wurtzite AlN [P63mc], Ta on Al's site, charge +1, spin 1/2, about Cs symmetry, nucleus: N with 3 Al at 1.91 Å and 1 Ta at 2.08 Å, 2.08 Å from the atom with the most spin by PBEsol on HSE06 geometries → isotropic ¹⁴N hyperfine coupling a -3.11 MHz, axial ¹⁴N hyperfine coupling b (A∥ = a + 2b) 2.16 MHz, quadrupole coupling eQVzz/h of ¹⁴N -0.47 MHz, net spin on the atom (in its Voronoi cell) 0.064 electrons
hexagonal boron nitride, C–vacancy complex (C_{N}–V_{B}), at the measured lattice, charge -1, spin 1/2, about C1 symmetry, nucleus: N with 2 B at 1.47 to 1.59 Å and 1 C at 1.59 Å, 1.59 Å from the atom with the most spin by HSE06 (remark: a lower, rearranged state exists) → isotropic ¹⁴N hyperfine coupling a -2.34 MHz, axial ¹⁴N hyperfine coupling b (A∥ = a + 2b) 3.46 MHz, quadrupole coupling eQVzz/h of ¹⁴N 3.49 MHz, field-gradient asymmetry η 0.24, net spin on the atom (in its Voronoi cell) 0.049 electrons, net s spin on the atom (in its PAW sphere) -0.001 electrons